Simulation summary

FeGaPt2 (I4/mmm, no. 139); DFT (PBEsol); calculated band gap 0.00 eV
TaSi (P213), (001) surface, 5.0 Å film; DFT (r2SCAN); calculated band gap 0.00 eV
MoNbO4(100) (I-4m2, no. 119), 6.0 Å thick; DFT (r2SCAN); calculated band gap 0.00 eV
O4SrW(110) (Cmc21, no. 36), 7.5 Å thick; hybrid DFT (HSE06); calculated band gap 4.81 eV
PdSn4(101) (P4/nbm, no. 125), 8.5 Å thick; HISS; calculated band gap 0.00 eV
Al2AsGaIn3Sb5 (P1, no. 1); hybrid DFT (HSE06); calculated band gap 0.91 eV
HHfITe (R3m, no. 160); HSE06+D3(BJ); calculated band gap 2.04 eV
CdClI (P21/m, no. 11), 2D form, N = 2 layers; HSE06+D3; calculated band gap 3.69 eV
Y4PdCu2Zn, (11-20) film, about 7 Å thick ({110} on the underlying cubic axes), with Ag for the outermost Cu; DFT (r2SCAN); calculated band gap 0.00 eV
Ag3Ca2Mg (P-3m1, no. 164); HSEsol; calculated band gap 0.00 eV
CMo3NRu (C2, no. 5); DFT (r2SCAN); calculated band gap 0.00 eV
Ti2MoCu (P4/mmm), (110) surface, 6.7 Å film; DFT-LDA; calculated band gap 0.00 eV
Br4CsInK2 (I4/mmm, no. 139); hybrid DFT (HSE06); calculated band gap 3.46 eV
KScSe2 (R3m, no. 160); hybrid DFT (HSE06); calculated band gap 2.40 eV
I6Na2Te (R-3, no. 148); HSE06+D3; calculated band gap 2.74 eV
Ir2Rh7 (P-31m, no. 162); DFT-LDA; calculated band gap 0.00 eV
AsGaInN(11-20) (R3m, no. 160), 9.3 Å thick; r2SCAN+D3(BJ); calculated band gap 0.24 eV
Mo3PtS2Se2Te4 (Cm, no. 8); revTPSS; calculated band gap 0.00 eV
Cd3Hg2Te5 (Imm2); hybrid DFT (HSE06); calculated band gap 0.77 eV
Tl2HgBr4 (C2/m), (110) surface, 8.4 Å film; DFT (PBEsol); calculated band gap 2.54 eV
AgAu3Pd2Pt5 (Cm, no. 8); DFT (PBEsol); calculated band gap 0.00 eV
PbTe3(100) (P4/nmm, no. 129), 11.2 Å thick; hybrid DFT (HSE06); calculated band gap 0.00 eV
CMn2Sc2Si2(100) (I4/mmm, no. 139), 7.5 Å thick; hybrid DFT (HSE06); calculated band gap 0.00 eV
Al2Cr, film with its surfaces parallel to the (001) planes, around 12 Å in thickness; hybrid DFT (HSE06); calculated band gap 0.00 eV
Sn4Hg2S3Te3 (Pm); hybrid DFT (HSE06); calculated band gap 0.82 eV
In6PtSr2(10-10) (P-3m1, no. 164), 5.7 Å thick; HSEsol; calculated band gap 0.00 eV
Pd2Pt3, film with its surfaces parallel to the (110) planes, t_film ≈ 8 Å, surface ∥ parent {100}_cubic, outermost Pd → Ni; hybrid DFT (HSE06); calculated band gap 0.00 eV
As2Ba8HgP6Zn3 (P1, no. 1); hybrid DFT (HSE06); calculated band gap 1.02 eV
NOSc2(001) (C2/c, no. 15), 4.4 Å thick; WC; calculated band gap 0.00 eV
Hf8Ni3Ge (P422); DFT (PBEsol); calculated band gap 0.00 eV
La2Sr(110) (I4/mmm, no. 139), 5.3 Å thick; hybrid DFT (HSE06); calculated band gap 0.00 eV
Mg3Zr4 (P63/m), (0001) surface, 5.0 Å film; DFT (PBEsol); calculated band gap 0.00 eV